DFT results

compound; space group; system; theory; remark; result
NbVP₂; Imm2; biaxial ε∥ = -1.5%, (001) plane; DFT-PBEsol; doubtful; density of states within about 0.2 eV of the Fermi level 0.254 states/eV per atom
Pb₃Zr₂SnO₉; Pm; -; WC; -; electron effective mass 0.61 m_e
LaFe₂; Fd-3m; opposite spins on successive (001) layers; DFT-PBEsol; -; "density of states within about 0.2 eV of the Fermi level 2.092 states/eV per atom; largest spin moment on one atom 1.452 μB"
Pb₂ZnSTe₂; P3m1; -; HSEsol; -; calculated smallest direct gap 1.688 eV
K₂S₂O₄ClF; Pm; under uniaxial strain of -3% in the [100] direction, other dimensions fixed; HSE06@PBE; -; calculated smallest direct gap 2.599 eV
ZrTi₃Te₄P₂; -; isolated sheet, under an in-plane biaxial strain of +4.5%; DFT-PBEsol; -; calculated band gap 0.0 eV
SiGe; P-3m1; under biaxial strain of +4.5% in the (0001) plane, other dimensions fixed; DFT-PBE; -; lowest optical phonon at the zone centre (negative if imaginary) 47.98 cm⁻¹
CaNi₂P₂; I4/mmm; using the LaNi₂P₂ cell parameters; DFT-PBEsol; -; lowest optical phonon at the zone centre (negative if imaginary) 111.4 cm⁻¹